DFT results

Within DFT-r2SCAN, MgAl2Se4 [Ama2, No. 40] is found to have an enthalpy of formation of -1.13 eV atom⁻¹.
Rb2SbSeCl5 [I4mm] was studied in BEEF-vdW, where its enthalpy of formation equals -1.29 eV atom⁻¹.
Be4Hg3S6Se [R3m, No. 160] was studied in PET-OMat-S (machine-learned potential), where its enthalpy of formation equals -0.51 eV atom⁻¹.
V2Pt2Se5Te3 [P3m1, No. 156] (in the ferromagnetic phase) was studied in DFT (LDA) (remark: doubtful: it includes the strain energy of another functional's geometry), where its enthalpy of formation equals -0.39 eV atom⁻¹.
Within MACE-MPA-0 (machine-learned potential), TaWMo4RuIr [Pmm2, No. 25] is found to have an enthalpy of formation of -0.08 eV atom⁻¹.
Within vdW-DF-cx, Nb3Se4 [P6_3/m, No. 176] is found to have an enthalpy of formation of -0.91 eV atom⁻¹.
Within SCAN, Hf4MoSe8Te2 [P3m1, No. 156] (remark: doubtful: it includes the strain energy of another functional's geometry) is found to have an enthalpy of formation of -1.09 eV atom⁻¹.
Within DFT-r2SCAN, MgSnPAs [I2_12_12_1, No. 24] is found to have an enthalpy of formation of -0.41 eV atom⁻¹.